Computed values

Q: What does r²SCAN give for a regular As-As bond near the interface of Al2O3 on As-terminated In0.5Ga0.5As(001) (1.2 Å into the In0.5Ga0.5As from interface 1, the upper As-terminated (001) face of In0.5Ga0.5As against Al2O3, total charge 0, reaction: among the atoms of As-As + HF, a step that breaks As-As, Al-O and F-H and forms As-As, As-H, Al-F and Al-F) (remark: one path at one site in one model; a more direct path may be much lower; an end point may not be fully relaxed; not checked against measurements)?
A: The activation energy of the reverse reaction is 1.83 eV.

Q: What does HSE06-D3(BJ)//r2SCAN+rVV10 with a ωB97M-V cluster correction give for the etch step (*O)2SiF2 + F(g) → (*O)SiF3 + *O• (F• breaking the Si-O back bond, from the Si side) on amorphous-phase SiO2, θ(F) = 4.1 nm⁻² (initial bond lengths at one Si site: Si–F 1.56 and 1.58 Å, Si–O 1.60 and 1.61 Å, cell area 1.45 nm²) (remark: r2SCAN+rVV10 missed its lab check on barriers; one patch of a glass that a learned potential made; one site of one small amorphous model; semilocal DFT tends to lower or remove radicals' barriers; the saddle covers only a later part of the step; the saddle covers only part of the step; the surface is metastable, as it has a lower form)?
A: The E_a,rev is 0.67 eV.

Task: estimate the rev-vdW-DF2//r2SCAN+rVV10 result for the etch step (*Ge)(*Si)SiCl2 + HCl(g) → (*Si)SiCl3 + *GeH (HCl breaking the Si-Ge back bond; once the site has reacted with 1 HCl) on 2×1-reconstructed Si0.5Ge0.5(100) surface, one Cl per dimer atom (1.22 nm² supercell) (remark: r2SCAN+rVV10 missed its lab check on barriers; includes the strain of a crowded layer; one random arrangement of the alloy; other bonds change too).
Answer: E_a,rev 0.71 eV

Q: What does r2SCAN+rVV10 give for a Si dangling bond (backed by two Si and one O) near the interface of HfSiO4 on Si(001) (0.7 Å into the Si from interface 1, the upper (001) face of Si against HfSiO4, total charge 0, reaction: Si• + H2 → Si-H + H) (remark: one path at one site in one model; the released atom ends up bonded, not free; the products have a lower arrangement; the same calculation in HSE06 missed its lab check)?
A: The activation energy of the reverse reaction is 0.73 eV and the E_FS − E_IS is -0.09 eV.

Q: What does r²SCAN give for a dangling bond of N3≡Ga• type near the Si3N4 interface with both polar faces of GaN (0.6 Å into the GaN from interface 1, the Ga face, (0001), of GaN against Si3N4, total charge 0, reaction: Ga• + H2 → Ga-H + H) (remark: one path at one site in one model; a route with other bond changes is lower; the released atom ends up bonded, not free; an end point may not be fully relaxed; not checked against measurements)?
A: The activation energy of the reverse reaction is 0.31 eV.

Q: What does RPBE give for a Si dangling bond (backed by two N and one O) near the interface of Si4O5N2 on Si(001) (1.9 Å into the amorphous Si4O5N2 from interface 1, total charge 0, reaction: Si-H + NH3 → Si-NH2 + H2) (remark: one path at one site in one model; a route with other bond changes is lower; an end point may not be fully relaxed; more than one step, with one saddle converged; not checked against measurements)?
A: The activation energy of the reverse reaction is 2.57 eV.

Task: estimate the HISS result for an N dangling bond (backed by two Si) near the interface of nitrided SiO2 on Si0.75Ge0.25(110) strained to Si (0.3 Å into the amorphous SiO2 from interface 2, total charge +1, reaction: N-H + H in a bond of the channel → bare N + H2) (remark: one path at one site in one model; the atom ends bonded to another, not bare; a route with other bond changes is lower; not checked against measurements).
Answer: activation energy of the reverse reaction 2.02 eV

Q: What does HSE give for oxygen vacancy near the a-SiO2/a-InGaZnO4 interface (0.7 Å into the amorphous InGaZnO4 from interface 2, total charge +1, reaction: H in the O vacancy → the vacancy + H on a nearby anion) (remark: one path at one site in one model; the products have a lower arrangement; not checked against measurements)?
A: The activation energy of the reverse reaction is 1.01 eV.

Task: estimate the rev-vdW-DF2//r2SCAN+rVV10 result for the etch step Cl2(g) → Cl (on 1 Hf and 1 O) + Cl (on 2 Hf) (Cl2 breaking its Cl-Cl bond) on clean (001) facet of m-HfO2 (1.06 nm² supercell) (remark: not checked against measurements; a barrierless path may exist; a higher saddle may lie on the way; the saddle covers only a later part of the step; the saddle covers only part of the step; the saddle may be that of another motion; the surface is metastable, as it has a lower form).
Answer: E_a,rev 0.39 eV

Task: estimate the RPBE//r2SCAN+rVV10 result for the etch step PF3(g) → F (on 1 Ga) + PF2 (on 1 Ga and 1 N) (PF3 breaking its P-F bond) on bare GaN(10-10) slab (cell area 0.99 nm²) (remark: not checked against measurements; the path starts from an adduct; the saddle covers only a later part of the step; the saddle covers only part of the step).
Answer: activation energy of the reverse reaction 1.44 eV

Q: What does r²SCAN give for threefold-coordinated Ge atom bonded to two Ge and one O, close to the GeO2/Ge(001) interface (0.9 Å into the Ge from interface 1, total charge +1, reaction: Ge-H + H on an anion → bare Ge + H2) (remark: one path at one site in one model; not checked against measurements)?
A: The activation energy of the reverse reaction is 0.12 eV.

Q: What does HSE give for a dangling bond of N3≡Ga• type near the SiO2 interface with both polar faces of GaN (0.7 Å into the GaN from interface 1, the Ga face, (0001), of GaN against SiO2, total charge 0, reaction: among the atoms of Ga• + HF, a step that breaks Ga-O, Ga-F, Ga-O and O-H and forms Ga-F and H-H) (remark: one path at one site in one model; a more direct path may be much lower; an end point may not be fully relaxed; may include a change elsewhere in the stack; more than one step, with one saddle converged; not checked against measurements)?
A: The activation energy of the reverse reaction is 0.95 eV.

Q: What does HSE06-D3(BJ)//r2SCAN+rVV10 give for the etch step *ZrF4 + HF(g) → *ZrF4-F + H (on 1 O) (HF splitting its H-F bond) on fluorinated monoclinic ZrO2(-111), with 18.0 F per nm² (at a site with one Zr that starts bonded to O at 1.97, O at 1.99, O at 2.24, F at 2.02, F at 2.07, F at 2.16 and F at 2.36 Å, 1.33 nm² cell) (remark: not checked against measurements; the product is barely a minimum; the surface is metastable, as it has a lower form)?
A: The activation energy of the reverse reaction is 0.03 eV.

Task: estimate the RPBE//r2SCAN+rVV10 result for the reaction SiH2Cl* → SiH2* + Cl* (decomposition of an adsorbed fragment; the group's Cl moves to a surface Si atom that is three or more bonds from its site, and its Si atom bonds to a surface Si atom that is two bonds from its site) at the two atoms of one dimer (Si-SiH2Cl and Si-Cl) on otherwise clean Si(001)-2×1, strained by +3.0% in its plane (2.51 nm² cell) (remark: r2SCAN+rVV10 missed its lab check on barriers; a bare dimer is flat rather than buckled in some state; its electronic state is in doubt; on this stretched face a flat dimer may be lower; the path was followed in a higher electronic state).
Answer: reverse reaction barrier 1.12 eV

Task: estimate the HISS result for V_O near the a-Al2O3/bixbyite-In2O3(001) interface (7.3 Å into the bixbyite In2O3 from interface 1, total charge 0, reaction: the O vacancy + H2 → 2 H on its cations) (remark: one path at one site in one model; an end point may not be fully relaxed; may include a change elsewhere in the stack; not checked against measurements).
Answer: activation energy of the reverse reaction 1.70 eV

Q: What does HISS give for oxygen vacancy near the a-HfO2/a-InGaZnO4 interface (2.6 Å into the amorphous InGaZnO4 from interface 2, total charge +2, reaction: H in the O vacancy + H on a nearby anion → the vacancy + H2) (remark: one path at one site in one model; the end was held apart, and is no minimum; the H2 is bound to the site; a doubtful saddle; no saddle lies above both ends; not checked against measurements)?
A: The activation energy of the reverse reaction is 0.00 eV.

Task: estimate the HSE result for a regular O atom near the interface of amorphous Al2O3 on amorphous InGa3Zn2O8 (0.4 Å into the amorphous Al2O3 from interface 2, total charge +1, reaction: O-H → H on another O, sought towards the channel's middle) (remark: one path at one site in one model; not checked against measurements).
Answer: activation energy of the reverse reaction 0.90 eV

Task: estimate the r2SCAN+rVV10 result for an O vacancy near the interface of amorphous HfO2 on amorphous InGa3Zn2O8 (0.7 Å into the amorphous InGa3Zn2O8 from interface 1, total charge 0, reaction: the O vacancy + H2 → 2 H on its cations) (remark: one path at one site in one model; an end point may not be fully relaxed; more than one step, with one saddle converged; the products have a lower arrangement; not checked against measurements).
Answer: activation energy of the reverse reaction 0.40 eV

Q: What does HSE give for DB_Si (Ge2O back-bond configuration) near the Si0.75Ge0.25(001)/SiO2/HfO2 interface (Si0.75Ge0.25 at the in-plane lattice constant of Si) (0.4 Å into the Si0.75Ge0.25 from interface 4, the lower (001) face of Si0.75Ge0.25 against SiO2, total charge -1, reaction: Si-H → bare Si + H in a nearby bond) (remark: one path at one site in one model; the bonds that change differ from those named; this method missed its lab check)?
A: The activation energy of the reverse reaction is 0.65 eV.

Task: estimate the HSE06-D3(BJ)//r2SCAN+rVV10 result for the reaction BH3(g) → BH2* + H* (dissociative adsorption) at the two atoms of one dimer (bare Ge and bare Ge) on clean strained Ge(001)-(2×1), ε_∥ = −3.0% (2.41 nm² supercell) (remark: r2SCAN+rVV10 missed its lab check on barriers; other bonds change too).
Answer: reverse reaction barrier 0.16 eV

Q: What does HSE give for a twofold-coordinated N with a dangling bond (bonded to two Si) near the Si3N4/Si(001) interface (0.1 Å into the Si from interface 2, total charge +1, reaction: N-H → bare N + H in a nearby bond) (remark: one path at one site in one model; the products have a lower arrangement; not checked against measurements)?
A: The activation energy of the reverse reaction is 0.37 eV.

Q: What does r²SCAN give for normal Al-O bond near the interface of a-Al2O3 on a-InGaZn4O7 (2.9 Å into the amorphous Al2O3 from interface 1, total charge 0, reaction: Al-O + H2 → Al-H + H-O) (remark: one path at one site in one model; not checked against measurements)?
A: The activation energy of the reverse reaction is 0.13 eV.

Q: What does HISS give for a regular O atom near the interface of amorphous Al2O3 on ZnO(11-20) (0.8 Å into the amorphous Al2O3 from interface 2, total charge +1, reaction: O-H → H on another O, sought towards the channel's middle) (remark: one path at one site in one model; the products have a lower arrangement; not checked against measurements)?
A: The activation energy of the reverse reaction is 1.07 eV and the E_FS − E_IS is 0.29 eV.

Task: estimate the r2SCAN+rVV10 result for the etch step *TiCl3 + HCl(g) → *TiCl3-Cl + H (on 1 O) (HCl splitting its H-Cl bond; once the site has reacted with 3 HCl) on clean (101) surface of anatase TiO2 (1.16 nm² supercell) (remark: not checked against measurements; a higher saddle may lie on the way; a lower path may exist; other bonds change too; the product isn't quite the equation's; the saddle covers only a later part of the step; the saddle covers only part of the step; the saddle may be that of another motion).
Answer: E_a,rev 0.69 eV

Q: What does r2SCAN+rVV10 give for the etch step *Al + *NH2 + HF(g) + HF(g) → *Al-F + HF(g) + NH3(g) (HF turning NH2 into NH3, with a second HF as the proton's relay) on AlN(0001), with NH2 on three in four of the top Al atoms and NH3 on the rest (1.00 nm² cell) (remark: not checked against measurements; a higher saddle may lie on the way; the polar slab has an unscreened field; the saddle covers only a later part of the step; the saddle covers only part of the step)?
A: The transition-state energy relative to the adsorbed products is 0.72 eV.

Q: What does r2SCAN+rVV10 give for the etch step *MoO2 + *Cl → MoO2Cl(g) (the Mo is an adatom, and takes Cl from the terrace) on (110) surface of molybdenum carrying 5.4 Cl per nm² on the terrace (1.12 nm² supercell) (remark: not checked against measurements; a lower path may exist; the product is barely a minimum)?
A: The E_TS − E_products(ads) is 0.02 eV.

Q: What does rev-vdW-DF2//r2SCAN+rVV10 give for the etch step *OH + *OH → *O + H2O(g) (H2O forming from OH and a neighbouring OH; once the site has reacted with 2 HBr) on bare MgO(100) (1.41 nm² cell) (remark: not checked against measurements; a higher saddle may lie on the way; the initial surface may have a lower form; the saddle covers only a later part of the step; the saddle covers only part of the step)?
A: The transition-state energy relative to the adsorbed products is 0.81 eV.

Task: estimate the RPBE result for a Si dangling bond (backed by two Si and one O) near the interface of HfO2 on Si(001) (0.4 Å into the Si from interface 1, the upper (001) face of Si against HfO2, total charge 0, reaction: Si• + HF → Si-F + H) (remark: one path at one site in one model; the released atom ends up bonded, not free; an end point may not be fully relaxed; more than one step, with one saddle converged; not checked against measurements).
Answer: activation energy of the reverse reaction 1.28 eV

Q: What does HISS give for Si DB with N_2O backbonding near the Si2N2O/Si(001) interface (3.4 Å into the amorphous Si2N2O from interface 2, total charge 0, reaction: Si-H + HF → Si-F + H2) (remark: one path at one site in one model; not checked against measurements)?
A: The activation energy of the reverse reaction is 2.45 eV.

Q: What does r²SCAN give for a near-interface Si dangling-bond defect backed by one Si and two O in SiO2 on Si(110) (1.4 Å into the amorphous SiO2 from interface 1, total charge +1, reaction: Si-H → bare Si + H in a nearby bond) (remark: one path at one site in one model; the same calculation in HSE06 missed its lab check)?
A: The activation energy of the reverse reaction is 0.51 eV.

Task: estimate the LC-ωPBE result for a near-interface Ga dangling bond with three As back-bonds at HfO2/GaAs(110) (1.0 Å into the GaAs from interface 1, the upper (110) face of GaAs against HfO2, total charge 0, reaction: Ga• + H2 → Ga-H + H) (remark: one path at one site in one model; the H2 is bound to the site; the released atom ends up bonded, not free; an end point may not be fully relaxed; the products have a lower arrangement; not checked against measurements).
Answer: activation energy of the reverse reaction 0.53 eV and E_FS − E_IS 0.22 eV

Task: estimate the HSE result for defect-free O site near the all-amorphous interface of HfO2 on In3GaZn2O8 (1.6 Å into the amorphous In3GaZn2O8 from interface 2, total charge +1, reaction: O-H → H on another O, sought towards the channel's middle) (remark: one path at one site in one model; a doubtful saddle; no saddle lies above both ends; the products have a lower arrangement; not checked against measurements).
Answer: activation energy of the reverse reaction 0.00 eV